Relaxed structures from a DFT study of the etch step (*Ge)2(*GeBr)GeBr + H2O(g) → (*Ge)2(*GeBr)Ge(OH) + HBr(g) (H2O replacing Br) on Ge(100)-(2×1), with one Br on each dimer atom

They can include metastable forms, forms that only their symmetry keeps from distorting, and reference structures, such as a clean host or a free molecule. Many lattices were held, and may come from another functional. Learned potentials proposed many of the starting structures, and made any amorphous part.

A slab (8 Br, 56 Ge, 18 H and 1 O atoms), relaxed in r2SCAN+rVV10 with the first 32 atoms held:
83
Lattice="11.3135 0 0 0 11.3135 0 0 0 27.5" pbc="T T F"
H 3.677 0.849 6.007
H 9.331 0.846 6
H 4.808 1.98 6.007
H 10.467 1.982 6
H 0.846 3.674 6
H 6.505 3.677 6.007
H 1.982 4.811 6
H 7.637 4.808 6.007
H 3.674 6.503 6
H 9.334 6.505 6.007
H 4.811 7.639 6
H 10.465 7.637 6.007
H 0.849 9.334 6.007
H 6.503 9.331 6
H 1.98 10.465 6.007
H 7.639 10.467 6
Ge 2.828 0 6.937
Ge 8.485 0 6.937
Ge 0 2.828 6.937
Ge 5.657 2.828 6.937
Ge 2.828 5.657 6.937
Ge 8.485 5.657 6.937
Ge 0 8.485 6.937
Ge 5.657 8.485 6.937
Ge 1.414 1.414 8.352
Ge 7.071 1.414 8.352
Ge 4.243 4.243 8.352
Ge 9.899 4.243 8.352
Ge 1.414 7.071 8.352
Ge 7.071 7.071 8.352
Ge 4.243 9.899 8.352
Ge 9.899 9.899 8.352
Ge 11.293 0.021 9.762
Ge 2.807 2.849 9.761
Ge 8.508 2.809 9.762
Ge 0.013 5.64 9.765
Ge 5.636 5.678 9.761
Ge 2.845 8.472 9.766
Ge 8.467 8.503 9.764
Ge 5.676 11.291 9.763
Ge 4.242 1.414 11.098
Ge 7.075 4.245 11.097
Ge 9.89 7.069 11.116
Ge 1.409 9.905 11.111
Ge 1.407 4.241 11.25
Ge 4.243 7.076 11.25
Ge 9.902 1.414 11.256
Ge 7.074 9.897 11.254
Ge 2.823 0.015 12.489
Ge 5.67 2.82 12.464
Ge 8.469 5.656 12.498
Ge 11.308 8.488 12.488
Ge 8.489 0 12.713
Ge 11.307 2.833 12.722
Ge 2.822 5.659 12.695
Ge 5.661 8.482 12.714
Ge 7.016 1.48 14.028
Ge 4.313 4.181 13.979
Ge 9.824 4.304 14.041
Ge 1.347 7.127 14.022
Ge 9.961 9.839 14.044
Ge 4.18 9.965 14.016
Ge 1.464 1.354 14.053
Ge 7.121 7.007 14.056
Ge 5.141 0.518 15.279
Ge 3.374 2.321 15.251
Ge 7.946 3.356 15.301
Ge 6.148 5.129 15.297
Ge 10.787 6.18 15.291
Ge 9.001 7.965 15.296
Ge 2.326 8.986 15.279
Ge 0.535 10.775 15.309
O 5.675 5.56 16.976
H 4.958 4.984 17.288
Br 3.014 3.058 17.433
Br 2.955 8.36 17.408
Br 0.048 0.031 17.488
Br 8.456 2.817 17.483
Br 11.309 5.644 17.471
Br 8.414 8.456 17.466
Br 5.647 11.306 17.463
H 6.636 5.764 18.605
Br 7.127 5.785 19.958

A slab (8 Br, 56 Ge, 18 H and 1 O atoms), relaxed in r2SCAN+rVV10 with the first 32 atoms held:
83
Lattice="11.3135 0 0 0 11.3135 0 0 0 27.5" pbc="T T F"
H 3.677 0.849 6.007
H 9.331 0.846 6
H 4.808 1.98 6.007
H 10.467 1.982 6
H 0.846 3.674 6
H 6.505 3.677 6.007
H 1.982 4.811 6
H 7.637 4.808 6.007
H 3.674 6.503 6
H 9.334 6.505 6.007
H 4.811 7.639 6
H 10.465 7.637 6.007
H 0.849 9.334 6.007
H 6.503 9.331 6
H 1.98 10.465 6.007
H 7.639 10.467 6
Ge 2.828 0 6.937
Ge 8.485 0 6.937
Ge 0 2.828 6.937
Ge 5.657 2.828 6.937
Ge 2.828 5.657 6.937
Ge 8.485 5.657 6.937
Ge 0 8.485 6.937
Ge 5.657 8.485 6.937
Ge 1.414 1.414 8.352
Ge 7.071 1.414 8.352
Ge 4.243 4.243 8.352
Ge 9.899 4.243 8.352
Ge 1.414 7.071 8.352
Ge 7.071 7.071 8.352
Ge 4.243 9.899 8.352
Ge 9.899 9.899 8.352
Ge 11.296 0.018 9.762
Ge 2.812 2.846 9.764
Ge 8.503 2.81 9.765
Ge 0.022 5.636 9.762
Ge 5.636 5.676 9.762
Ge 2.846 8.465 9.764
Ge 8.469 8.501 9.764
Ge 5.676 11.294 9.762
Ge 4.249 1.418 11.106
Ge 7.065 4.24 11.105
Ge 9.908 7.074 11.104
Ge 1.41 9.895 11.105
Ge 7.07 9.896 11.248
Ge 9.903 1.415 11.25
Ge 1.424 4.249 11.252
Ge 4.235 7.063 11.252
Ge 2.83 -0.001 12.474
Ge 5.638 2.847 12.497
Ge 8.488 5.656 12.472
Ge 0.02 8.465 12.495
Ge 0.009 2.832 12.704
Ge 2.831 5.654 12.73
Ge 5.65 8.478 12.704
Ge 8.487 11.311 12.7
Ge 1.482 1.353 14.024
Ge 7.009 1.474 14.001
Ge 9.84 4.305 14.018
Ge 7.13 7.004 14.019
Ge 9.963 9.834 14.003
Ge 4.177 9.956 14.021
Ge 4.289 4.191 14.083
Ge 1.37 7.119 14.077
Ge 5.157 0.503 15.271
Ge 3.368 2.27 15.293
Ge 7.978 3.329 15.269
Ge 6.21 5.119 15.286
Ge 10.761 6.192 15.28
Ge 8.992 7.98 15.271
Ge 2.293 9.036 15.29
Ge 0.504 10.803 15.272
O 2.83 5.652 16.016
H 2.251 5.158 16.618
H 3.398 6.161 16.617
Br 11.252 0.012 17.447
Br 8.505 2.772 17.444
Br 8.477 8.537 17.449
Br 5.731 11.283 17.44
Br 2.824 2.672 17.516
Br 11.167 5.631 17.502
Br 5.809 5.681 17.505
Br 2.85 8.636 17.51

A slab (8 Br, 56 Ge, 18 H and 1 O atoms), relaxed in r2SCAN+rVV10 with the first 32 atoms held:
83
Lattice="11.3135 0 0 0 11.3135 0 0 0 27.5" pbc="T T F"
H 3.677 0.849 6.007
H 9.331 0.846 6
H 4.808 1.98 6.007
H 10.467 1.982 6
H 0.846 3.674 6
H 6.505 3.677 6.007
H 1.982 4.811 6
H 7.637 4.808 6.007
H 3.674 6.503 6
H 9.334 6.505 6.007
H 4.811 7.639 6
H 10.465 7.637 6.007
H 0.849 9.334 6.007
H 6.503 9.331 6
H 1.98 10.465 6.007
H 7.639 10.467 6
Ge 2.828 0 6.937
Ge 8.485 0 6.937
Ge 0 2.828 6.937
Ge 5.657 2.828 6.937
Ge 2.828 5.657 6.937
Ge 8.485 5.657 6.937
Ge 0 8.485 6.937
Ge 5.657 8.485 6.937
Ge 1.414 1.414 8.352
Ge 7.071 1.414 8.352
Ge 4.243 4.243 8.352
Ge 9.899 4.243 8.352
Ge 1.414 7.071 8.352
Ge 7.071 7.071 8.352
Ge 4.243 9.899 8.352
Ge 9.899 9.899 8.352
Ge 11.294 0.02 9.762
Ge 2.809 2.848 9.764
Ge 8.505 2.809 9.764
Ge 0.02 5.636 9.762
Ge 5.637 5.677 9.762
Ge 2.847 8.466 9.765
Ge 8.467 8.504 9.764
Ge 5.677 11.293 9.762
Ge 4.244 1.413 11.103
Ge 7.072 4.243 11.103
Ge 9.901 7.069 11.104
Ge 1.414 9.902 11.104
Ge 9.901 1.414 11.254
Ge 1.415 4.243 11.254
Ge 4.245 7.072 11.253
Ge 7.072 9.899 11.253
Ge 2.829 0.003 12.483
Ge 5.658 2.828 12.481
Ge 8.485 5.657 12.484
Ge 0 8.485 12.48
Ge 8.487 0.001 12.712
Ge 0.001 2.83 12.713
Ge 2.83 5.658 12.711
Ge 5.658 8.486 12.714
Ge 1.477 1.353 14.031
Ge 7.012 1.479 14.029
Ge 4.313 4.187 14.027
Ge 9.838 4.306 14.03
Ge 7.132 7.006 14.031
Ge 1.356 7.138 14.025
Ge 9.965 9.84 14.029
Ge 4.179 9.962 14.027
Ge 5.134 0.524 15.282
Ge 3.353 2.313 15.281
Ge 7.962 3.355 15.287
Ge 6.18 5.138 15.299
Ge 10.795 6.184 15.283
Ge 9.006 7.966 15.282
Ge 2.313 9.005 15.29
Ge 0.53 10.787 15.288
Br 2.877 8.43 17.443
Br 11.304 0.008 17.468
Br 8.504 2.806 17.463
Br 2.816 2.855 17.459
Br 0.023 5.654 17.465
Br 5.61 5.692 17.453
Br 8.468 8.506 17.461
Br 5.664 11.307 17.466
O 4.256 7.125 19.98
H 3.651 6.546 20.453
H 4.679 7.649 20.666

A slab (7 Br, 56 Ge, 17 H and 1 O atoms), relaxed in r2SCAN+rVV10 with the first 32 atoms held:
81
Lattice="11.3135 0 0 0 11.3135 0 0 0 27.5" pbc="T T F"
H 3.677 0.849 6.007
H 9.331 0.846 6
H 4.808 1.98 6.007
H 10.467 1.982 6
H 0.846 3.674 6
H 6.505 3.677 6.007
H 1.982 4.811 6
H 7.637 4.808 6.007
H 3.674 6.503 6
H 9.334 6.505 6.007
H 4.811 7.639 6
H 10.465 7.637 6.007
H 0.849 9.334 6.007
H 6.503 9.331 6
H 1.98 10.465 6.007
H 7.639 10.467 6
Ge 2.828 0 6.937
Ge 8.485 0 6.937
Ge 0 2.828 6.937
Ge 5.657 2.828 6.937
Ge 2.828 5.657 6.937
Ge 8.485 5.657 6.937
Ge 0 8.485 6.937
Ge 5.657 8.485 6.937
Ge 1.414 1.414 8.352
Ge 7.071 1.414 8.352
Ge 4.243 4.243 8.352
Ge 9.899 4.243 8.352
Ge 1.414 7.071 8.352
Ge 7.071 7.071 8.352
Ge 4.243 9.899 8.352
Ge 9.899 9.899 8.352
Ge 11.296 0.018 9.763
Ge 8.512 2.804 9.762
Ge 2.804 2.852 9.764
Ge 0.012 5.639 9.763
Ge 5.638 5.677 9.76
Ge 2.846 8.469 9.765
Ge 8.468 8.503 9.764
Ge 5.679 11.288 9.76
Ge 4.245 1.413 11.093
Ge 7.083 4.245 11.094
Ge 9.891 7.07 11.11
Ge 1.409 9.901 11.111
Ge 1.4 4.241 11.25
Ge 4.246 7.076 11.248
Ge 9.904 1.409 11.258
Ge 7.076 9.896 11.255
Ge 2.828 0.012 12.483
Ge 5.673 2.822 12.456
Ge 8.479 5.656 12.497
Ge 11.308 8.485 12.489
Ge 11.305 2.828 12.723
Ge 2.821 5.657 12.69
Ge 5.663 8.482 12.712
Ge 8.491 11.309 12.72
Ge 1.472 1.354 14.046
Ge 7.019 1.484 14.025
Ge 4.313 4.18 13.97
Ge 9.821 4.296 14.046
Ge 7.122 7.003 14.049
Ge 1.349 7.123 14.022
Ge 4.183 9.963 14.015
Ge 9.966 9.832 14.051
Ge 3.378 2.323 15.246
Ge 5.142 0.521 15.274
Ge 7.928 3.371 15.3
Ge 6.128 5.146 15.295
Ge 10.789 6.174 15.289
Ge 8.999 7.955 15.299
Ge 2.327 8.986 15.276
Ge 0.541 10.778 15.3
O 5.657 5.622 16.941
H 4.986 5.02 17.297
Br 3.013 3.046 17.432
Br 2.933 8.38 17.418
Br 0.04 0.037 17.479
Br 8.448 2.827 17.484
Br 0.012 5.627 17.465
Br 8.422 8.448 17.478
Br 5.649 11.311 17.462
